HSE06 gives Li substituting for Hf (Li_Hf) in monoclinic HfO2 in P2_1/c, No. 14 (spin magnetic moments of 0 and 1 μB in charge states -1 and -2, respectively, metastable in charge state -2) (remark: one charge is never the lowest (negative U); the carrier changes its orbital on the way; one vibration describes it poorly; from an extrapolated curve; such barriers missed their lab check, and real ones can be far lower) a classical capture barrier from the configuration-coordinate curves (electron capture at charge -1) of 0.03 eV and a Marcus capture barrier (electron capture at charge -1) of 0.00 eV.